Simulation summary

At the DFT (r2SCAN) level, an O atom (bonded to 1 In and 2 Ga; 2.60 Å from the defect) at interstitial H (charge -1; as a hydroxyl; nearest metals In at 2.4 Å, Zn at 2.5 Å, Ga at 2.6 Å, Zn at 2.9 Å and In at 3.0 Å) in am-InGaZnO4 (remark: such values missed their lab check; a learned potential made the glass; the structure isn't a minimum in HSE06; it may ionize in a larger cell; metals trap two of the electrons, and in HSE06 such forms are almost never as stable as charge +1) shows an oxygen-17 quadrupolar coupling C_Q of 6.30 MHz and an EFG tensor asymmetry of 0.15. According to r²SCAN ΔSCF on r²SCAN+rVV10 geometries, a C atom (bonded to 3 H and O) of intact adsorbed MeOH on clean CoSi2(111) with the surface stacking sequence Si/Co/Si (at a coverage of 0.91/nm²) (remark: not checked against measurements) has a core-level C 1s binding-energy shift (relative to C bonded to 3 H and O in gaseous MeOH, after adding the adsorbate-free surface's work function) of -0.46 eV, an initial-state part of the C 1s shift (relative to C bonded to 3 H and O in gaseous MeOH, after adding the adsorbate-free surface's work function) of 2.22 eV and a final-state (screening) part of the C 1s shift (relative to C bonded to 3 H and O in gaseous MeOH, after adding the adsorbate-free surface's work function) of -2.68 eV. According to binary-encounter-Bethe (BEB) theory on Hartree-Fock orbitals with an ωB97M-V threshold, gaseous In(CF3)3 (name: tris(trifluoromethyl)indium) (remark: not checked against measurements) has a maximum of the total ionization cross section σ_ion(E) for electron collisions of 15.6 Å² and a position of the maximum in the electron ionisation cross-section of 124 eV. At the r²SCAN-D4//ωB97X-D3(BJ) level, the gas-phase ligand exchange NbCl5 + SiH(CH3)3 → NbHCl4 + SiCl(CH3)3 (remark: not checked against measurements) shows an enthalpy of the singlet transition state relative to the separated reactants at 298 K of 46.0 kJ mol⁻¹.